Calculated properties

1. clean Mo(110) surface, band of the bend of CH bonded to two C and Co (mixed with the C-C stretch of CH bonded to two C and Co; the highest in wavenumber of 6 such; 2 modes per cell) at the reacting site after the step CoCp(CO)2 → Co(C5H5)(CO)* + CO*, simulation cell of 1.1 nm²: rev-vdW-DF2 (remark: not checked against measurements; the product may have lower forms) infrared intensity per cell for polarization perpendicular to the surface 0.6 km/mol
2. hydroxylated monoclinic HfO2(-111), with 2.3 terminal OH and 2.3 bridging OH per nm², those unreacted O-H bonds that were held in place (4 per cell) around the step OH* + MeSO3H → O3SMe* + H2O, 1.3 nm² cell: finite-field PBEsol (remark: not checked against measurements; each bond is taken as a local mode) pre-reaction IR intensity summed over their stretching modes, with the field perpendicular to the surface 104 km/mol